Calculated properties

We ran PBEsol ΔSCF on r2SCAN+rVV10 geometries on a C atom (in C3H8HfN; bonded to 3 H and N) of the adsorbed product of the step O-H* + (O)2Hf(NEtMe)2* → (O)3Hf(NEtMe)* + HNEtMe (earlier: Hf(NEtMe)4 binds at O-H and loses NEtMe as HNEtMe, then the grafted group loses NEtMe as HNEtMe to another O-H) on hydroxylated m-HfO2(001) at a bridging OH coverage of 7.6 nm⁻² (coverage 0.95 per nm²) (remark: its lab check passed, but had no case like this; the product may have lower forms) and found that its core-level C 1s binding energy (from the vacuum level of the adsorbate-free surface, calibrated to one measured line) is 290.83 eV.

When a Zn atom (bonded to 4 O; 3.92 Å from the defect) at an O vacancy (charge +2; the missing O was bonded to 4 Zn; nearest metals Zn at 1.9 Å, Zn at 2.0 Å, Zn at 2.3 Å, Zn at 2.4 Å and Ga at 2.9 Å) in amorphous gallium-zinc oxide (1:5 Ga:Zn) is calculated with r²SCAN (remark: not checked against measurements; a learned potential made the glass; without the cell's charged background, about 0.2 eV higher per unit of positive charge; with the core hole its sign may differ), the initial-state Zn 1s binding-energy shift (relative to its element's mean in the defect-free film) is -0.05 eV and the initial-state Zn 1s binding-energy shift (relative to the same atom without the defect) is 0.03 eV.

When interstitial hydrogen in amorphous gallium tin oxide (Ga:Sn = 1:1) is calculated with HSE (remark: a learned potential made the glass; probably too shallow; leaves out levels buried in the valence band), the standard deviation over sites of the filled Kohn-Sham level of H (charge -1) is 0.23 eV.

When a Zn atom (bonded to 4 O; 2.98 Å from the defect) at an O vacancy holding two H (charge +2; as one H on metal and a hydroxyl; the missing O was bonded to 2 Ga and 1 Zn; nearest metals Ga at 1.8 Å, Ga at 1.9 Å, Zn at 3.2 Å, Ga at 3.4 Å and Ga at 3.5 Å) in amorphous gallium-zinc oxide (2:1 Ga:Zn) is calculated with r²SCAN (remark: such values missed their lab check; a learned potential made the glass), the quadrupole coupling C_Q of ⁶⁷Zn is 21.6 MHz and the field-gradient asymmetry η is 0.83.

When the band of the antisymmetric Si-C stretch of CH3 bonded to Si (mixed with the motion of the slab's own bonds; rock of CH3 bonded to Si; 2 modes per cell) at the reacting site before the step O-SiMe3* + MoO2Cl2 → O-MoO2Cl* + SiMe3Cl (earlier: SiMe3(NMe2) binds at O-H and loses NMe2 as HNMe2) on α-cristobalite SiO2(101) with 4.9 single silanols per nm² (1.6 nm² cell) is calculated with rev-vdW-DF2 (remark: not checked against measurements; less sure, as it couples to atoms that were held), the infrared intensity (per cell, field normal to the surface) is 0.1 km/mol.

When Ru(PF3)2 on Ru/Si-terminated CsCl-type RuSi(110) precovered with 14.4 Si atoms per square nanometre (0.97 nm² cell) is calculated with RPBE//rev-vdW-DF2 (remark: the same calculation in rev-vdW-DF2 missed its lab check on clean surfaces; the surface itself rearranges; the layer rearranges into a higher form than its reference, and a lower one may exist), the formation energy (against Ru(s), HF(g), PH3(g) and H2(g)) is -3.93 eV and the change in adsorption energy from the clean surface (positive if weaker) is -1.14 eV.

We ran LAK on r2SCAN geometries on an O atom (bonded to 1 In and 2 Ga; 2.71 Å from the defect) at an O vacancy holding one H (charge +1; as H on metal; the missing O was bonded to 3 Ga; nearest metals Ga at 1.6 Å, Ga at 2.8 Å, Ga at 2.9 Å, In at 3.1 Å and Ga at 3.5 Å) in amorphous indium-gallium oxide (1:2 In:Ga) (remark: such values missed their lab check; a learned potential made the glass) and found that its quadrupole coupling C_Q of ¹⁷O is 4.09 MHz.

When the dissociation of adsorbed SiBrCl2 to adsorbed SiBrCl and Cl on Sc/Si-terminated ScSi(010) (unit cell with c < a < b) is calculated with harmonic transition-state theory on RPBE//rev-vdW-DF2 (remark: the barrier may be too low, as DFT didn't follow the whole path), the log10 of the forward rate constant in s⁻¹ (200 °C) is 11.5, the log10 of the forward rate constant in s⁻¹ (300 °C) is 11.6, the log10 of the forward rate constant in s⁻¹ (400 °C) is 11.8 and the log10 of the backward rate constant in s⁻¹ (300 °C, per site at unit coverages) is 1.4.